First-principles data

Calculations on TaVO4 (I4_1md, #109) with r2SCAN meta-GGA yield a magnetisation of 0.35 T and a lead of parallel spins over the best other order of 9 meV per magnetic atom.
With r2SCAN+U, we obtain for Fe3O4 (Imma, #74) a magnetisation of 0.62 T. Experimentally, Fe3O4 (magnetite, Fd-3m) has a saturation magnetisation of 0.603 T (298 K).
Calculations on ScFe6Al6 (Immm, #71) with r2SCAN meta-GGA yield a magnetisation of 0.76 T, a size of the spin polarisation at Fermi level of 1 % and a lead of parallel spins over the best other order of 5 meV per magnetic atom.
Calculations on GdCuO3 (R-3c, #167) with r2SCAN+U yield a magnetisation of 0.00 T and a lead of parallel spins over the best other order of -114 meV per magnetic atom.
With r2SCAN meta-GGA, we obtain for perovskite CaFeO3 (Pnma, #62) (remark: the magnetic order is undecided) a magnetisation of 0.86 T, a size of the spin polarisation at Fermi level of 2 % and a lead of parallel spins over the best other order of 1 meV per magnetic atom.
Calculations on Ba2Fe2OS2F2 (I4/mmm, #139) with r2SCAN meta-GGA yield a magnetisation of 0.00 T and a lead of parallel spins over the best other order of -55 meV per magnetic atom.